Simulation summary

ScBAl2N4 [P3m1] by LDA => D_calc 3.422 g/cm^3, mean NN distance 1.779 Å, lattice constant a 3.058 Å, lattice parameter c 19.86 Å, average nearest-neighbor distance at the 4-coordinate B site 1.744 Å